Crystal & Symmetry & Case & Method & Volume [Å³/atom] \\
\hline
CuNb5 & Cmmm & - & DFT-PBEsol & 16.7 \\
Al$_{2}$GaYN$_{4}$ & No. 25 & +2.4% uniaxial strain along [010] & DFT-r2SCAN & 12.3 \\
AgPtY$_{2}$ & No. 123 & - & DFT-PBEsol & 21.7 \\
Sr2AlNbO6 & Fm-3m & +2% biaxial strain in the (001) plane & MACE-MPA-0 (machine-learned potential) & 12.5 \\
AlGaB$_{2}$N$_{4}$ & No. 6 & +1.5% biaxial strain in the (010) plane & DFT-PBEsol & 8.4 \\
Al$_{2}$InPAs$_{2}$ & No. 119 & at 1 GPa & DFT-PBEsol & 23.3 \\
SnAlMn & No. 62 & - & PET-OMat-S (machine-learned potential) & 15.8 \\
ZnCu$_{2}$Sc$_{3}$ & No. 123 & - & rMS-RPBEl & 17.9 \\